Simulation summary

bare Mo(110) versus α-cristobalite SiO2(101) with 4.9 single silanols per nm², initial uptake of MoO2Cl2 after the inhibitor (dimethylamino)trimethylsilane (100 Pa; a full layer wherever it stays), precursor at 10 Pa by transition-state theory on rev-vdW-DF2//r²SCAN+rVV10 (no better than guessing on published processes) (remark: this method missed its lab check on sticking probabilities; first steps on ideal surfaces, not a film's selectivity; this approach missed its lab check on selectivity; uptake on Mo(110) may be too high; uptake on hydroxylated cristobalite may be too high) → log10 of the uptake rate on Mo(110) over that on hydroxylated cristobalite (250 °C) 13.3, log10 of the uptake rate on Mo(110) over that on hydroxylated cristobalite (400 °C) 11.7, log10 of the uptake rate on Mo(110) over that on hydroxylated cristobalite (550 °C) 10.6